Computed values

Formula & Space group & Functional & Magnitude of the valence-band spin splitting [meV] & Linear-in-k valence-band spin-splitting parameter [eV Å] & Spin-splitting energy ΔE (CB) [meV] & Conduction-band spin-splitting coefficient α [eV Å] \\
\hline
Cl2 Cs1 In1 & C2/m & r2SCAN with spin–orbit coupling & 0.00 & 0.00 & 0.00 & 0.00 \\